DFT results

When a (1 1 0)-oriented surface of LiRu₃Al₄ in Im3̄m, no. 229 is calculated with DFT (r2SCAN), the surface energy σ is 2.0 J/m².